- CO2 on the clean bixbyite Y2O3(111) surface, molecularly adsorbed at 0.52 per nm²: ωB97M-V//r²SCAN+rVV10 adsorption energy (negative if bound) -1.75 eV
- SiHCl3(ads) on TiSi2(111) (C54 phase, Si-terminated, precovered with CH3 at 8.8 × 10¹⁴ cm⁻²), in-plane cell area 1.36 nm²: rev-vdW-DF2 (remark: this method missed its lab check on clean surfaces; the surface itself rearranges; may include a further rebuilding of the surface) adsorption energy (negative if bound) -0.37 eV
- octafluorocyclobutane adsorbed on bare GaAs(110), molecularly adsorbed at 0.74 per nm²: ωB97M-V//r²SCAN+rVV10 (remark: the same calculation in r2SCAN+rVV10 missed its lab check) adsorption energy (negative if bound) -0.45 eV
- HCHO adsorbed on F-precovered Rh(111) with 11.9 F atoms per nm², in-plane cell area 1.01 nm²: rev-vdW-DF2 (remark: this method missed its lab check on clean surfaces) adsorption energy (negative if bound) -1.22 eV, change in adsorption energy from the clean surface (positive if weaker) -0.09 eV
- RuCp2 adsorbed on fluorinated α-Al2O3(1-102), with 8.2 terminal F and 8.2 bridging F per nm², molecularly adsorbed at 0.82 per nm²: HSE06-D3//r²SCAN+rVV10 (remark: not checked against measurements; the clean slab may have lower forms; the surface is metastable, as it has a lower form; a bond of the surface opens) adsorption energy (negative if bound) -2.45 eV
- Mo(C6H6)2 adsorbed on (112)-oriented, Si-terminated tetragonal MoSi2 after predeposition of 15.7 Si atoms per nm², in-plane cell area 1.65 nm²: RPBE//rev-vdW-DF2 (remark: the same calculation in rev-vdW-DF2 missed its lab check on clean surfaces; the search may have missed a lower arrangement of the layer; the layer is metastable) adsorption energy (negative if bound) -0.07 eV
- ZrCl4 adsorbate on a (111) diamond face whose top carbon atoms each carry one hydrogen atom, molecularly adsorbed at 1.14 per nm²: RPBE-D3//r²SCAN+rVV10 (remark: not checked against measurements) adsorption energy (negative if bound) -0.39 eV
- adsorbed CHF3 on bare Ni(111), molecularly adsorbed at 1.20 per nm²: rev-vdW-DF2 (remark: the same calculation in r2SCAN+rVV10 missed its lab check) adsorption energy (negative if bound) -0.17 eV
- AlH(CH3)2 adsorbed on (110)-oriented, Al/Co-terminated CoAl after prior adsorption of 6.6 CO per nm², in-plane cell area 0.91 nm²: optB88-vdW//rev-vdW-DF2 (remark: the same calculation in rev-vdW-DF2 missed its lab check on clean surfaces) adsorption energy (negative if bound) -1.96 eV
- adsorbed NiCl2 on the Ni-terminated δ-phase Ni2Si(100) slab (lattice parameters b < a < c) with a preadsorbed Si coverage of 13.4 nm⁻², in-plane cell area 1.05 nm²: rev-vdW-DF2 (remark: this method missed its lab check on clean surfaces; the surface itself rearranges; it may split as it lands) adsorption energy (negative if bound) -3.56 eV, change in adsorption energy from the clean surface (positive if weaker) 0.33 eV
- adsorbed SiH2I2 on clean MgO(100), molecularly adsorbed at 0.71 per nm²: RPBE-D3//r²SCAN+rVV10 (remark: not checked against measurements) adsorption energy (negative if bound) -1.47 eV
- Si2H6 on NiSi(111) with mixed Ni/Si termination and an iPr-dad precoverage of 0.6 per nm², 1.54 nm² cell, iPr-dad: 1,4-diisopropyl-1,4-diazabutadiene: r²SCAN+rVV10//rev-vdW-DF2 (remark: the same calculation in rev-vdW-DF2 missed its lab check on clean surfaces; an adsorbed state may be short-lived) adsorption energy (negative if bound) -0.62 eV